Calculated properties

Crystal  Symmetry  Case  Method  Electron affinity χ [eV]
(100)-oriented In5As3Sb2 surface  Imm2, #44  4.5-Å-thick slab  PBE  3.7
(001)-oriented trirutile MgTa2O6 surface  -  9.2-Å-thick slab  HSE06@PBE  4.3